Calculated properties

single Ni atom adsorbed at an A-type, square-microfaceted step of Au(111) | transition-state theory on RPBE with r²SCAN+rVV10's prefactor (remark: the same calculation in r2SCAN+rVV10 missed its lab check on barriers; only a scale, as the barrier is under 3 kT) | rate per path of hopping on the terrace (400 °C): 1.1e+11 s⁻¹